{"compound": "LuRu3C", "space_group": "Cmmm", "system": "neutral Lu-on-Ru antisite (site 1 of 2), under +2.4% of biaxial strain in the (110) plane (on the ordered crystal's own axes), 30-atom cell, from the pure elements", "method": "r²SCAN", "remark": "doubtful: it includes the strain energy of another functional's geometry", "E_form [eV]": 0.43}
{"compound": "Hf2ZrTiS8", "space_group": "P2/m", "method": "rev-vdW-DF2", "remark": "doubtful: it includes the strain energy of another functional's geometry", "enthalpy of formation [eV per atom]": -1.65}
{"compound": "Ti2HfCN2 (010)", "space_group": "Immm", "system": "film 8.8 angstroms in thickness", "method": "r2SCAN+rVV10", "remark": "doubtful: it includes the strain energy of another functional's geometry", "surface energy [J/m²]": 1.82}
{"compound": "GeBi2S2Te2 (10-11)", "space_group": "R-3m", "system": "film 3.5 angstroms in thickness", "method": "GGA-PBE", "density of states within about 0.2 eV of the Fermi energy [states/eV per atom]": 0.320}
{"compound": "AlBN2 (11-20)", "space_group": "P3m1", "system": "film 7.1 angstroms in thickness", "method": "GGA-PBE", "VBM depth below vacuum [eV]": 4.95}
{"compound": "PtNiAl2", "space_group": "I4/mmm", "system": "Pt-site Au, 1 out of 8", "method": "r²SCAN", "density of states within about 0.4 eV of the Fermi energy [states/eV per atom]": 0.375}
{"compound": "Bi2As2Se3Te3", "system": "two-dimensional structure", "method": "HSEsol", "remark": "doubtful", "E_vac − E_CBM [eV]": 4.83}
{"compound": "CsRbKScH6", "space_group": "F-43m", "method": "GGA-PBE", "compression modulus [GPa]": 18}